Computed values

| Compound | System | Functional | Bader partial charge on the reacting Cl atom in the transition-state structure [e] |
|---|---|---|---|
| clean (110) facet of Mo | reaction MoCl5 → MoCl4* + Cl* at a full inhibitor layer of imidazole (bound by imidazole → C3H3N2* + ½ H2; 5.9 per nm²), lateral cell area: 1.54 nm² | r2SCAN+rVV10 | -0.66 |